PBEsol predicts that Ir₂Ni₅Ga (110) in Fmmm (6.3 Å thick layer) has a ⟨d_NN⟩ of 2.504 Å, an extent of the slab's atomic coordinates along the surface normal of 4.441 Å and a shortest interatomic distance of 2.468 Å.